Computed values

PET-OMat-S (machine-learned potential) run on ordered In0.5Al0.25Ga0.25Se (space group P1) finished: isotropic aggregate V_S = 1.294 km s⁻¹, Debye temperature derived from elastic moduli = 138.1 K
WC run on AlCuTi2 (space group Pmmm), neutral Ti antisite on the Cu site (Ti(Cu)), supercell of 32 atoms finished: near-Fermi-level density of states (DOS, window half-width ≈ 0.4 eV) = 0.981 states/eV per atom
HSE06 run on IrNi3 (space group P4/mmm), (110) surface, 7.3 Å film (remark: doubtful: the cells may be in different spin or electronic states, so their differences needn't come from the stated change) finished: near-Fermi-level density of states (DOS, window half-width ≈ 0.2 eV) = 0.260 states/eV per atom, spin polarization near the Fermi level = -33.97 %, largest single-site spin moment (m_max) = 1.181 Bohr magnetons
PBEsol+DMFT run on Nb2WSe6 (space group C2/m) finished: largest long-lived d-shell local moment in the paramagnetic state = 0.058 Bohr magnetons, maximum short-time (τ = 0) d-shell moment = 1.690 Bohr magnetons, quasiparticle mass renormalisation = 1.043
optB88-vdW run on Sr3Ti2AlO9 (space group P-3m1), neutral Ti vacancy, 45-atom cell finished: near-Fermi-level density of states (DOS, window half-width ≈ 0.4 eV) = 0.670 states/eV per atom
mBEEF run on NbSe4(100) surface (space group P4/mcc), 5.9 Å thick layer (remark: doubtful: it includes the strain energy of another functional's geometry) finished: surface energy per unit area = -0.1 J/m²
HSE06@PBE run on aluminum monotelluride (AlTe) (space group C2/m), freestanding sheet, layer count 1 finished: calculated electronic band gap = 2.5 eV
TM run on CaNi2In2 (space group I4/mmm), neutral Ca-on-In antisite, 25-atom cell finished: near-Fermi-level density of states (DOS, window half-width ≈ 0.4 eV) = 0.617 states/eV per atom
HSE06+D3(BJ) run on ordered Sb2SSe0.5Te1.5 (space group Cm), freestanding sheet, layer count 1 (remark: doubtful) finished: EA = 5.0 eV
SevenNet-0 (machine-learned potential) run on Au2Sr4N(001) surface (space group I4/mmm), 15.7 Å thick layer finished: surface energy per unit area = 0.2 J/m²
HSE06 run on AlSc4YN6 (space group P2/m), neutral Al antisite on the Sc site (Al(Sc)) (site 2 of 2), 24-site supercell, all Δμ = 0 relative to the elemental phases (remark: doubtful: it includes the strain energy of another functional's geometry) finished: formation energy = 2.4 eV
PBEsol run on Fe4YGe2(100) surface (space group P4_2/mnm), 7.1 Å thick layer finished: mean NN distance = 2.365 Å, height difference between the highest and lowest nuclei in the film = 6.874 Å, shortest nearest-neighbor distance = 2.234 Å
HSE06 run on Au3Ag7Zn (space group P3), neutral Ag vacancy (next to 7 Ag, 2 Au and 2 Zn), 33-atom cell, from the pure elements (remark: doubtful: it includes the strain energy of another functional's geometry) finished: formation energy = 0.7 eV
mBEEF run on AlGaNAs(100) surface (space group Pmn2_1), 3.5 Å thick layer finished: ionisation energy = 5.9 eV
r²SCAN run on PtRhScMg (space group F-43m) finished: length of lattice vector a = 6.350 Å, density ρ = 9.527 g cm⁻³, mean NN distance = 2.750 Å, shortest nearest-neighbor distance = 2.750 Å
WC run on Cu4LaCa2Si4 (space group C2/m), Ag-for-Cu substitution (Ag(Cu)) (3-fold site), 1/12 substitution finished: near-Fermi-level density of states (DOS, window half-width ≈ 0.4 eV) = 0.453 states/eV per atom
r²SCAN run on Zn2In3AlO8 (space group R-3m), Cd substituting for In, 1 in 6 finished: ΔE_sub = 3.1 eV
r2SCAN+rVV10 run on Cr4AgZnTe2Se6 (space group R3m) (remark: doubtful: it includes the strain energy of another functional's geometry) finished: ΔE_f = -0.6 eV atom⁻¹
r2SCAN+D4 run on ordered In0.5Ga0.5Se (space group C2/m), freestanding sheet, 2-layer finished: calculated electronic band gap = 1.7 eV
r2SCAN+SOC run on NbTa4Hf3C8 (space group P2/m), neutral Ta vacancy (V(Ta)) (site 1 of 3), 32-site supercell, all Δμ = 0 relative to the elemental phases (remark: doubtful: it includes the strain energy of another functional's geometry) finished: formation energy = 5.7 eV
r²SCAN run on ordered NaBr0.2I0.8 (space group I4/mmm), Te-for-I substitution (Te(I)) (site 2 of 2), 1/12 substitution finished: total spin magnetic moment of the cell = 1 Bohr magnetons, largest single-site spin moment (m_max) = 0.625 Bohr magnetons
AM05 run on LaUW2B8 (space group Amm2) finished: calculated electronic band gap = 0.0 eV
HSE06 run on Ca3Mg2Cu2P4 (space group P-3m1), neutral Cu-on-P antisite (7-fold site), 33-atom cell finished: calculated widest gap in the density of states around E_F = 0.304 eV, calculated HOMO-LUMO gap = 0.304 eV
HISS run on Ga6Al2N5P3 (space group Cm), Si substituting for P (site 3 of 3), 1 in 6 finished: near-Fermi-level density of states (DOS, window half-width ≈ 0.4 eV) = 0.042 states/eV per atom